| formula | space group | case | theory | remark | result | lab value |
|---|---|---|---|---|---|---|
| orthorhombic Ca₃GeS₄ | Pmm2 | - | LDA | - | frequency of the lowest Γ-point optical mode (negative values denote imaginary frequencies) 53.99 cm⁻¹ | - |
| monoclinic Zr₂Co₂NiPd | C2/m | - | r2SCAN | - | density of states N(E) averaged over approximately E_F ± 0.2 eV 1.121 states/eV per atom | - |
| rhombohedral In₂Al₅As₄P₃ | R3m | +1% biaxial strain parallel to (0001) | PBEsol | - | frequency of the lowest Γ-point optical mode (negative values denote imaginary frequencies) 33.38 cm⁻¹ | - |
| HfZrZnN | C2/m | - | r2SCAN | - | mean separation ⟨d⟩ between hafnium and its 3 closest neighbors 2.202 angstrom; mean separation ⟨d⟩ between zirconium and its 3 closest neighbors 2.326 angstrom | - |
| cubic lanthanum mononitride | I4̄3m | - | r²SCAN+D4 | - | formation enthalpy -1.32 eV per atom | LaN (Fm-3m): formation enthalpy -72 kcal/mol (298 K) |
| tetragonal ZrIr₂Zn | P4/mmm | - | HSE06 | - | θ_D^el 325.3 K | - |
| trigonal MgHg₂Zn₃Te₆ | P3m1 | - | PBEsol | - | frequency of the lowest Γ-point optical mode (negative values denote imaginary frequencies) 16.44 cm⁻¹; directionally averaged lattice thermal conductivity κ_L at 300 K 1.902 W/(m K); lattice thermal conductivity κ_⊥ (normal to c) at 300 K 2.255 W/(m K); orientation-averaged phonon thermal conductivity at 300 K for isotopically pure material 1.927 W/(m K) | - |
| YTiRu2 | P4/mmm | - | HSE12s | - | theoretical bandgap energy 0.00 eV | - |
| trigonal ordered NbTe₀.₅Se₁.₅ | P3m1 | - | HSE06+D3(BJ) | - | theoretical bandgap energy 0.00 eV | - |
| orthorhombic CoPdNi₄ | Cmmm | - | LDA | doubtful: it includes the strain energy of another functional's geometry | formation enthalpy 0.09 eV per atom | - |
| Au5Pt3 | P4/mmm | - | PBEsol | without LO-TO splitting | top zone-centre optical mode 173 cm⁻¹ | - |
| K2SeI4 | I4/mmm | - | PET-MAD-S 1.6+D3(BJ) (machine-learned potential) | - | frequency of the lowest Γ-point optical mode (negative values denote imaginary frequencies) 37.57 cm⁻¹ | - |
| TaMo3Se7Te | P3m1 | at 1.5 GPa | rVV10 | - | theoretical bandgap energy 0.00 eV | - |
| tetragonal In₂Sc₂Zr | I4/mmm | - | SevenNet-l3i5 (machine-learned potential) | - | frequency of the lowest Γ-point optical mode (negative values denote imaginary frequencies) 34.03 cm⁻¹ | - |
| hexagonal W₂AlC | P6₃/mmc | - | HSE06 | without LO-TO splitting | top zone-centre optical mode 710 cm⁻¹ | - |
| trigonal HfSiC₂ | P3m1 | uniaxial strain ε = +0.5% along [0001] | PBEsol on HSE06 bands+SOC | - | longitudinal electron mobility (parallel to stress, 300 K) 137.5 cm2/V·s; direction-averaged hole drift mobility at 300 K 44.73 cm2/V·s; hole mobility parallel to the applied stress at 300 K 27.43 cm2/V·s; average hole mobility perpendicular to the stress at 300 K 53.38 cm2/V·s | - |
| orthorhombic Cs₂H₂FBr₃ | Fmm2 | - | vdW-DF3-opt2 | - | formation enthalpy -1.54 eV per atom | - |
| triclinic Pd₇PtIn₄ | P1̄ | - | HSE06 | - | V/N 16.6 Å^3/atom | - |
| tetragonal HfZrBi | I4/mmm | - | AM05 | - | density of states N(E) averaged over approximately E_F ± 0.2 eV 0.777 states/eV per atom | - |
| rhombohedral CsRb₂SbF₆ | R3 | - | PBEsol | - | V/N 21.8 Å^3/atom | - |
| trigonal CaAu₂Te₂ | P3̄m1 | - | r²SCAN+D3(BJ) | - | formation enthalpy -0.69 eV per atom | - |
| hexagonal K₂TiH₆ | P6̄2m | - | HSE06 | - | bulk modulus B 42 GPa | - |
| monoclinic SrZnF₅ | C2/c | - | PBEsol | - | frequency of the lowest Γ-point optical mode (negative values denote imaginary frequencies) 29.68 cm⁻¹ | - |
| tetragonal MgAg₂GeSe₄ | I4̄ | uniaxial strain ε = +1.6% along [100] | PBEsol | without LO-TO splitting | top zone-centre optical mode 277 cm⁻¹ | - |